{"compound": "Cd6ZnTe7", "space_group": "#160", "method": "Stillinger-Weber (force field)", "VRH shear modulus G [GPa]": 19.92, "VRH Young's modulus [GPa]": 51.99, "elastic constant C11 [GPa]": 75.00, "elastic constant C12 [GPa]": 31.79, "elastic constant C13 [GPa]": 28.17, "elastic constant C33 [GPa]": 73.71}
{"compound": "CsLiMgS2", "space_group": "#12", "method": "evGW@r2SCAN", "theoretical lowest direct bandgap [eV]": 5.624}
{"compound": "Ca2OTe", "space_group": "#129", "method": "GGA-PBEsol", "static dielectric constant ε0": 14.5}
{"compound": "Cs2MnCl5Br", "space_group": "#107", "method": "GGA-PBEsol", "bulk modulus K [GPa]": 12}